Simulation summary

We ran ωB97X-D3(BJ) on gaseous AsH (name: arsenic monohydride) and found that its interatomic distance d(As-H) is 1.526 Å.
When gaseous AsH2(SH) is calculated with PBE0-D3(BJ), the distance from the central As to the ligand H atom is 1.520 Å, the distance from the central As to the ligand S atom is 2.244 Å, the intrinsic atomic orbital partial charge on the central arsenic is 0.19 e and the QTAIM charge on the central As is 0.84 e.
When gaseous AsH(NMe2)⁺ (singlet, cation of: (dimethylamido)hydridoarsenic) is calculated with ωB97X-D3(BJ), the r(As-H) (center to ligand) is 1.520 Å, the interatomic distance d(As-N) is 1.728 Å and the ∠H–As–N is 95 degrees.
When gaseous AsH2(NH2)⁺ (doublet, cation of: aminoarsine) is calculated with ωB97X-D3(BJ), the r(As-H) (center to ligand) is 1.503 Å, the interatomic distance d(As-N) is 1.773 Å, the bond angle ∠(H–As–H) is 108 degrees and the ∠H–As–N is 103 degrees.
When gaseous AsH2(OiPr) (name: isopropoxyarsine) is calculated with ωB97X-D3(BJ), the r(As-H) (center to ligand) is 1.532 Å, the interatomic distance d(As-O) is 1.778 Å, the bond angle ∠(H–As–H) is 91 degrees, the smallest ∠(H–As–O) is 98 degrees and the maximum bond angle θ(H-As-O) is 99 degrees.
We ran ωB97X-D3(BJ) on gaseous AsHPh⁺ (singlet, cation of: hydrido(phenyl)arsenic) and found that its r(As-H) (center to ligand) is 1.523 Å, its r(As-C) (center to ligand) is 1.827 Å and its ∠C–As–H is 96 degrees.
When gaseous AsH2I is calculated with PBE0-D3(BJ), the distance from the central As to the ligand H atom is 1.521 Å, the distance from the central As to the ligand I atom is 2.555 Å, the intrinsic atomic orbital partial charge on the central arsenic is 0.16 e and the QTAIM charge on the central As is 0.76 e.
We ran ωB97X-D3(BJ) on gaseous AsH2(SiMe3)⁺ (doublet, cation of: (trimethylsilyl)arsine) and found that its r(As-H) (center to ligand) is 1.502 Å, its interatomic distance d(As-Si) is 2.456 Å, its bond angle ∠(H–As–H) is 102 degrees and its ∠H–As–Si is 119 degrees.